r²SCAN gives YPt3 in P63/mmc a magnetization M of 0.00 μ_B/atom.

r²SCAN gives Pd3Pb2Te2 in Pmmn a magnetization M of 0.00 μ_B/atom.

rev-vdW-DF2 predicts that TlAl3P2Se2 in I-4m2 has a magnetization M of 0.00 μ_B/atom.

r2SCAN+rVV10 predicts that CsSiHSe in P21/m has a magnetization M of 0.00 μ_B/atom.

r²SCAN predicts that Ni2In2Bi in P-3m1 has a magnetization M of 0.00 μ_B/atom.

r²SCAN predicts that Ca3Ni8Ag in R3m has a magnetization M of 0.21 μ_B/atom.

r²SCAN gives MgRh2Ir2Be2 in I4/mmm a magnetization M of 0.00 μ_B/atom.

BEEF-vdW gives PrHoAl4 in P6/mmm (remark: 4f moments left out) a magnetization M of 0.00 μ_B/atom. Experimentally, Ho0.5Pr0.5Al2 (alloy) has a saturation moment per atom of 1.13 μB (4.2 K).

r²SCAN predicts that BaAl2Sn2 in I4/mmm has a magnetization M of 0.00 μ_B/atom.

r²SCAN predicts that K2NiF4-type Cs2CdCl4 has a magnetization M of 0.00 μ_B/atom.

r²SCAN gives CsNdTi2O6 in P4/mmm (remark: 4f moments left out) a magnetization M of 0.00 μ_B/atom.

r2SCAN+rVV10 predicts that Cs3Ir4Sn4 in I-43m has a magnetization M of 0.00 μ_B/atom.